Simulation summary

TiN(111), with a full layer of O in the places of the next N, and H on one O in three, band of the rock of CH3 bonded to Si (mixed with the antisymmetric Si-C stretch of CH3 bonded to Si; the 2nd highest in wavenumber of 3 such; 2 modes per cell) at the reacting site after the step O-H* + SiMe3(NMe2) → O-SiMe3* + HNMe2, 0.9 nm² cell by DFT (PBEsol) (remark: such values missed their lab check in r2SCAN+rVV10; an idealized termination; the product may have lower forms) -> harmonic wavenumber (intensity-weighted mean) 749 cm-1
zinc oxide in #186, WZ, hydrostatic tensile loading by RPBE -> hydrostatic tensile stress (at 0.8% mean linear strain) 2.65 GPa, hydrostatic tensile stress (at 2% mean linear strain) 6.03 GPa, hydrostatic tensile stress (at 4% mean linear strain) 10.5 GPa, hydrostatic tensile stress (at 6% mean linear strain) 13.7 GPa, hydrostatic tensile stress (at 8% mean linear strain) 16.0 GPa, hydrostatic tensile stress (at 8.2% mean linear strain) 16.1 GPa
bixbyite indium oxide, substitutional yttrium impurity at the indium site (Y(In)), indium site of C2 point symmetry, defect with charge +2 e by HSE06 (partly with r2SCAN force constants) + T-matrix (remark: not checked against measurements; the defect's scattering is probably a little low; a charged defect's resonance can depend on the cell's size) -> lowest resonant phonon-scattering frequency (sharp or broad, from the scattering phase shifts) 4.6 THz
bimolecular gas-phase abstraction step O + Al(CH3)2Cl → Al(CH2)(CH3)Cl + OH by CCSD(T)//ωB97X-D3(BJ) (remark: the same calculation in ωB97M-V missed its lab check on activation energies; the saddle lies below the separated products) -> activation enthalpy at 298 K (from separated reactants, triplet path) -96.7 kJ/mol
m-hafnium oxide, vacancy-scandium pair (V(O)–Sc(Hf)), O site with Hf coordination number 3 and average bond distance 2.08 Å, supercell moment 1 μB for charge 0, 0 μB for charge -1, metastable atomic arrangement for charge -1 by r2SCAN meta-GGA (remark: such barriers missed their lab check, and real ones can be far lower) -> classical capture barrier from the configuration-coordinate curves (electron capture at charge 0) 0.00 eV, Marcus capture barrier (electron capture at charge 0) 0.00 eV
SnF4(001), ligand transfer F* + SiCl3(CH3) → Cl* + SiFCl2(CH3), which hands Cl to a top Sn atom (originally bonded to 6 F), 1.65 nm² cell by r2SCAN+rVV10 (remark: not checked against measurements) -> adsorption energy before reaction (negative if bound) -0.41 eV, reaction energy (from the separated reactants to the separated products) -0.82 eV, reaction energy (from the separated reactants to the adsorbed products, before desorption) -1.27 eV, desorption energy of the gaseous product 0.45 eV
ferroelectric strontium bismuth tantalate, magnesium in an interstitial position (Mg(i)), Δμi = 0 for all elements, relative to the elemental phases by r2SCAN with HSE06 band edges (remark: a lower state may be missing; not checked against measurements) -> formation energy with Fermi level in mid gap -3.01 eV, most stable charge with Fermi level in mid gap 2 e
In-Ga-Zn oxide (amorphous, 1:3:6 metal atomic ratio), Zn atom (neighbours O at 1.86, 1.89 and 1.93 Å; nearest metal Ga at 2.98 Å; 3.65 Å from the defect) at interstitial H (charge +1; as a hydroxyl; nearest metals Zn at 2.2 Å, Zn at 2.4 Å, Ga at 2.4 Å, In at 2.7 Å and Zn at 2.8 Å) by r2SCAN meta-GGA (remark: such values missed their lab check; a learned potential made the glass) -> quadrupole coupling C_Q of ⁶⁷Zn 52.5 MHz, field-gradient asymmetry η 0.27